Simulation summary

Compound & Space group & Theory & Remark & ΔH$_f$ [eV/atom] \\
\hline
Ag1 C2 Li1 & P-6m2 & GGA-PBEsol & - & 0.44 \\
Co6N & P-31m & MACE-MPA-0 (machine-learned potential) & - & 0.09 \\
MgPb2SeTe2 & Immm & DFT-LDA & doubtful: it includes the strain energy of another functional's geometry & -0.55 \\
Fe1 Mn2 O9 Sr3 & P3m1 & TM & doubtful: it includes the strain energy of another functional's geometry & -2.33 \\
Ga1 In3 O12 Y4 & P-1 & r²SCAN & - & -2.90 \\
Ba1 Cr1 Se3 & Pm-3m & HSE & not the ground state; doubtful: it includes the strain energy of another functional's geometry & -1.10 \\
Dy1 O1 Sn1 & P4/nmm & r²SCAN & not the ground state & -2.30 \\
Hf3 Mg1 N4 & Pm-3m & vdW-DF-cx & - & -2.05 \\